First-principles data

F-adsorbed Cu(100) (θ = 23.7 F/nm², initially adsorbate-free surface), 1.01 nm² slab cell / r²SCAN+rVV10 (remark: a rebuilt layer, which a real surface needn't reach) / initial mean Bader charge on lifted surface Cu with 4 bonds to added F: -0.02 e / mean q_Bader(Cu) after modification, lifted surface Cu bonded to 4 added F atoms: 1.35 e / mean length before the modification step of the back bonds to copper that remain intact, at a lifted surface copper atom bonded to 4 of the added fluorine atoms: 2.517 Å / mean length after the modification step of the back bonds to copper that remain intact, at a lifted surface copper atom bonded to 4 of the added fluorine atoms: 3.021 Å
Sr-substituted polar orthorhombic Hf₀.₇₅Zr₀.₂₅O₂ with Sr on 6.25% of cation sites and 3.12% of the O sites vacant to compensate it, stress-free cell, one SQS of composition Hf₂₃Zr₇Sr₂O₆₂, uniform +P to -P reversal, polar ↔ spacer layers / LDA (remark: not checked against measurements) / switching barrier Eb: 64.5 meV per formula unit / ΔE between final and initial polarization states, E_final − E_initial, with dopants kept on their original sites: 59.0 meV per formula unit / spontaneous polarisation along c, taken as half the switched charge: 48.8 μC/cm²
cubic indium arsenide in No. 216, vanadium replacing In, neutral defect with 2 unpaired electrons, concentration 1 × 10²⁰ cm⁻³ / HSE06 (partly with r²SCAN force constants) + T-matrix and Boltzmann transport (remark: the same calculation in r2SCAN missed its lab check; leaves out scattering by the defect's spin or reorientation) / κph at 300 K for a 20 nm phonon-boundary scattering length: 3.03 W m⁻¹ K⁻¹ / κph at 300 K for a 100 nm phonon-boundary scattering length: 6.49 W m⁻¹ K⁻¹ / κph at 300 K for a 1000 nm phonon-boundary scattering length: 13.2 W m⁻¹ K⁻¹
alpha-alumina in No. 167, defect pair of Zn replacing Al and Zn replacing Al, charge +1, spin 3/2, about C1 symmetry, nucleus: O with 3 Al at 1.89 to 1.98 Å and 1 Zn at 2.09 Å, 2.57 Å from the atom with the most spin / DD-PBE0 on HSE06 geometries (remark: the ground state is unsure) / isotropic part of the ¹⁷O hyperfine tensor: -12.2 MHz / ¹⁷O anisotropic hfi parameter (A∥ − a)/2: -17.8 MHz / ¹⁷O quadrupole coupling constant: -5.79 MHz / site spin magnetisation (Voronoi-cell integration): 0.322 electrons
wet-etch step in which aqueous F⁻ together with NH₄⁺ breaks the Si-Ge bond of SiH(GeH₃)₂-GeH₃ (cluster model for SiGe), microsolvated by 3 additional H2O, c(preassociated etchant) = 1 mol/L, associative path / LC-ωPBE-D3(BJ)/SMD//B3LYP-D4 (remark: this method missed its lab check; ωB97M-V's barriers for Ge and SiGe are far above those from measured etch rates) / Δ‡G at 25 °C (greatest increase from the reactants or any preceding local minimum): 109.6 kJ/mol / log10 k (Eyring, per bond, k in s⁻¹, 25 °C, 1 M preassociated etchant): -6.4
Al3 Pt2 in No. 164, substrate-free layer, 1.06 nm thick, parallel to the (01-12) plane, number of atomic layers: 15, T: 300 K, transport axis: [2-1-10] / PBEsol on rescaled r²SCAN geometries (remark: not checked against measurements) / width-normalized ballistic conductance: 6.56 G₀/nm / ballistic conductance normalised to cross-sectional area: 0.482 ×10¹⁵ S/m² / area-normalized ballistic conductance relative to bulk: 0.992 / ratio of electrical conductivity to that of the bulk for a common constant relaxation time: 0.753
C diffusion along the (11-24)[1-100] symmetric tilt grain boundary in hcp Ru / RPBE (remark: the same calculation in r2SCAN missed its lab check) / activation energy Q for diffusion parallel to [1-100], incl. any defect formation: 1.55 eV / activation energy Q for diffusion parallel to [22-4-3], incl. any defect formation: 1.25 eV / change in diffusion activation energy from bulk to boundary (direction of lowest activation energy): -0.15 eV / activation energy in the easiest direction minus the bulk value, plus the segregation energy: -1.40 eV
CH₂C(O)CHC(CH)O(ads) → CHC(O)CHC(CH)O(ads) + H(ads) on the Ir(100) surface / harmonic transition-state theory on optB88-vdW//rev-vdW-DF2 (remark: the same calculation in rev-vdW-DF2 missed its lab check on barriers) / log10 of the forward rate constant in s⁻¹ at 200 °C: 7.4 / log10 of the forward rate constant in s⁻¹ at 300 °C: 8.4 / log10 of the forward rate constant in s⁻¹ at 400 °C: 9.1 / log10 of the reverse rate constant in s⁻¹ at 300 °C, per site at unit coverages: 6.8
the gas-phase protolysis MoH(O)2I + H2 → MoH2(O)2 + HI / PW6B95-D3(BJ)//ωB97X-D3(BJ) (remark: the same calculation in ωB97M-V missed its lab check on transition metals' reaction enthalpies) / ΔHr(T = 298 K): 142.2 kJ/mol
amorphous In-Ga-Zn-O (In:Ga:Zn = 4:2:3), O atom (bonded to 1 In and 2 Ga; 3.02 Å from the defect) at an O vacancy (charge +2; the missing O was bonded to 1 In, 1 Ga and 1 Zn; nearest metals In at 2.3 Å, Zn at 2.7 Å, Zn at 2.7 Å, Ga at 3.2 Å and Ga at 3.4 Å) / LAK on r²SCAN geometries (remark: such values missed their lab check; a learned potential made the glass; includes a lasting rearrangement of the glass) / ¹⁷O quadrupolar coupling constant C_Q: 4.28 MHz
adsorbed SiH₃SiH₂SiH₂ on Si-terminated NiSi₂(111) carrying 8.7 pre-adsorbed Cl per nm², slab cell with a surface area of 1.15 nm² / rev-vdW-DF2 (remark: this method missed its lab check on clean surfaces; the surface itself rearranges; the layer rearranges into a higher form than its reference, and a lower one may exist) / E_form using SiH₄ gas and H₂ gas as references: 0.58 eV
an O vacancy in amorphous In-W oxide (In:W = 5:1), mean over 3 sites with 2 In around the O site / HSE06 (remark: a learned potential made the glass; probably too shallow; leaves out levels buried in the valence band) / filled KS defect level referenced to the conduction-band minimum, charge 0: -1.29 eV
Ti(CH3CH(CH2)O)(CH3CH(CH3)O)3 adsorbed on Si/Ti-terminated Ti5Si3(0001) / rev-vdW-DF2 (remark: the program warned about an electronic state) / minimum bond length from adsorbed-species titanium to surface silicon: 2.44 Å / shortest adsorbate-surface Ti-Ti bond length: 3.08 Å / minimum bond length from adsorbed-species carbon to surface titanium: 2.39 Å / minimum bond length from adsorbed-species hydrogen to surface titanium: 2.12 Å / minimum bond length from adsorbed-species oxygen to surface titanium: 1.93 Å / length of the longest C-C bond within the adsorbed species: 1.58 Å
β-Ga2O3 in C2/m, Tc on Ga's site, charge +2, spin 1, on the Ga site with 6 O at a mean 2.00 Å, about C1 symmetry, nucleus: O with 2 Ga at 1.87 to 2.02 Å and 1 Tc at 1.95 Å, 1.95 Å from the atom with the most spin / DD-PBE0 on HSE06 geometries / isotropic part of the ¹⁷O hyperfine tensor: -5.80 MHz / ¹⁷O anisotropic hfi parameter (A∥ − a)/2: -6.83 MHz / ¹⁷O quadrupole coupling constant: 4.79 MHz / site spin magnetisation (Voronoi-cell integration): 0.134 electrons
wurtzite cadmium selenide in No. 186, Bi replacing Cd / DD-RSH-CAM (remark: a further charge may be stable) / lowest stable charge state: 0.00 e
amorphous gallium zinc oxide (Ga:Zn = 2:1 in atomic ratio) with interstitial fluorine, charge state -1, fluoride ion, bond lengths F–Ga 2.05 Å and F–Zn 2.05 Å / r²SCAN (remark: a learned potential made the glass) / highest harmonic vibrational frequency of the defect atoms (host fixed): 342 cm^-1 / atoms-in-molecules (AIM) charge on that fluorine atom: -0.81 e
otherwise uncovered (110) surface of GaAs, reaction Ga(C2H5)2* → GaC2H5* + H* + C2H4(g) (β-hydride elimination; the group's β H atom goes to a surface Ga atom that is three or more bonds from its site) at two bonded surface atoms (Ga-H and As-Ga(C2H5)2), in-plane supercell area 1.35 nm² / HSE06-D3(BJ)//r²SCAN+rVV10 (remark: not checked against measurements) / reaction energy to the separated products: 1.57 eV / ΔE_rxn (adsorbed products, before desorption): 0.92 eV / desorption energy of the gaseous product: 0.64 eV
reaction NiCp2* → Ni(Cp)* + (Cp)* on Ni/Si-terminated NiSi(111) precovered with 2.6 H per nm², slab cell with a surface area of 1.54 nm² / harmonic transition-state theory on RPBE//rev-vdW-DF2 (remark: DFT didn't follow the whole path; may be too fast, as any rise to the separated fragments isn't counted) / log10 of the forward rate constant in s⁻¹ at 200 °C: -2.3 / log10 of the forward rate constant in s⁻¹ at 300 °C: 0.5 / log10 of the forward rate constant in s⁻¹ at 400 °C: 2.5
the reaction Co(CO)3(NO)* → Co(CO)2(NO)* + CO* on Co/Si-terminated CoSi(100) precovered with 13.7 Si per nm², 1.17 nm² cell / r²SCAN+rVV10//rev-vdW-DF2 (remark: the same calculation in rev-vdW-DF2 missed its lab check on clean surfaces' barriers; an adsorbed state may be short-lived; the slab's lower magnetic state isn't used) / activation barrier relative to the adsorbed reactant: 0.61 eV
4H-SiC in P63mc, vanadium (V, which isn't a vacancy) on Si's site next to a vacancy of C, 4H polytype, charge +1, spin 1, on the hexagonal site of C and the hexagonal site of Si, about C3v symmetry, nucleus: Si with 4 C at 1.88 to 1.91 Å, 5.23 Å from the atom with the most spin, mean of 6 alike / HSE06 (remark: rough, as it's sensitive to the k-mesh; the isotropic part lacks core polarization) / isotropic hyperfine constant a(²⁹Si): -0.69 MHz / ²⁹Si dipolar hyperfine coupling T (A∥ = a_iso + 2T): -0.50 MHz
gas-phase addition Mo((CH3)3CN)2Cl2 + H2O → Mo((CH3)3CNH)((CH3)3CN)(OH)Cl2 / ωB97X-D3(BJ) / entropy of reaction at 298 K and 1 bar: -155.0 J/(mol K) / zero-point energy correction to the reaction enthalpy: 12.2 kJ/mol
amorphous In-Ga-Zn-O (In:Ga:Zn = 3:1:1), O atom (bonded to 3 In; to 4 In without the defect; 1.90 Å from the defect) at interstitial H (charge -1; as a hydroxyl; nearest metals In at 2.4 Å, In at 2.7 Å, In at 2.7 Å, In at 3.0 Å and Ga at 3.2 Å) / r²SCAN (remark: not checked against measurements; a learned potential made the glass; the structure isn't a minimum in HSE06; it may ionize in a larger cell; metals trap two of the electrons, and in HSE06 such forms are almost never as stable as charge +1; without the cell's charged background, about 0.2 eV higher per unit of positive charge; with the core hole its sign may differ) / O 1s XPS binding energy shift (initial-state approximation) referenced to the mean of all O sites in the defect-free film: -0.21 eV / initial-state contribution to the O 1s binding energy shift, referenced to the same atom with no defect present: -0.30 eV
InF₃ (01-12) surface, ligand transfer F* + BCl3 → Cl* + BFCl2, which hands Cl to a top In atom (originally bonded to 6 F), 1.17 nm² slab cell / HSE06-D3(BJ)//r²SCAN+rVV10 (remark: not checked against measurements) / ΔE_min of the bound states found relative to the separated reactants: -2.22 eV / reaction energy from the most stable bound state found to the separated products: 1.24 eV
ZnO (P63mc) with Mo on 6.25% of the Zn sites (2.6×10²¹ cm⁻³), periodic array of neutral dopants, at the undoped r2SCAN lattice, site symmetry m, no spin-orbit coupling / LAK on r²SCAN geometries (remark: not checked against measurements; another form is close in energy, and other methods may prefer it) / band-center energy of the second-lowest Mo d level in the minority-spin conduction band, referenced to the VBM: 4.60 eV / onset of the second-lowest minority-spin Mo-d level in the conduction band above E_VBM: 3.95 eV / E_top of the second-lowest minority-spin Mo-d resonance in the conduction band, relative to the valence-band maximum: 6.47 eV / filling of the second-lowest minority-spin Mo d level in the conduction band: 0.0 % / percentage of the second-lowest minority-spin Mo d level in the conduction band localized on Mo: 61 %